## AuRb4ICl2 (P2/m, monoclinic)
r2SCAN+rVV10 results
energy separation between the two highest valence bands: 0.71 eV

## BaSiSe3 (P21/c, monoclinic)
r2SCAN+rVV10 results
energy separation between the two highest valence bands: 0.11 eV

## RaLi4B2N4 (C2/c, monoclinic)
r2SCAN meta-GGA results
energy separation between the two highest valence bands: 0.32 eV

## Pb2AgIBr4 (C2/m, monoclinic)
r2SCAN+rVV10 results
energy separation between the two highest valence bands: 0.02 eV

## Bi2Ba4S (I4/mmm, tetragonal)
r2SCAN+rVV10 results
energy separation between the two highest valence bands: 0.12 eV

## TiTeO3F2 (P21/m, monoclinic)
r2SCAN+rVV10 results
energy separation between the two highest valence bands: 0.00 eV

## Na5KP2 (Immm, orthorhombic)
r2SCAN+rVV10 results
energy separation between the two highest valence bands: 0.03 eV

## C4H9Li2MoNO9 (C2/m)
r2SCAN+U+rVV10 results
energy separation between the two highest valence bands: 0.07 eV